sillimanite-type lithium zinc fluorosulfate; DFT (r2SCAN); specific heat at constant volume at 298 K 0.744 J g⁻¹ K⁻¹
Au1 Br2 I3 Rb6 [No. 12]; r²SCAN+rVV10; specific heat at constant volume at 298 K 0.237 J g⁻¹ K⁻¹